Computed values

Al3AsSb2 (space group P3m1), neutral Al interstitial, 36-atom cell, from the pure elements; GGA-PBEsol (remark: doubtful); defect formation energy 1.89 eV
ordered Sn0.5Si0.5O2 (100) surface (space group Pmn21), film 5.9 angstroms in thickness; PBE0@PBE; EA 5.43 eV
Mg2CdZnO4 (space group R3m), copper-for-zinc substitution (CuZn), site fraction 1/4; GGA-PBE; cell length a 3.096 Å; lattice parameter c 30.90 Å; ⟨dNN⟩ (dopant site, 6-fold coordination) 2.181 Å; atomic volume change ΔΩ/Ω0 0.029 %
HfC (space group P63mc), neutral missing hafnium atom (VHf) (site 1 of 2), periodic cell with 32 atoms; B3LYP (remark: doubtful: the moment doesn't fit the electron count, so bands are partly filled on this k-mesh); computed largest energy gap near the Fermi level 0.335 eV; computed HOMO-LUMO energy gap ΔEHL 0.000 eV; total spin magnetic moment of the cell 1.5 Bohr magnetons; maximum atom-resolved spin moment 0.244 Bohr magnetons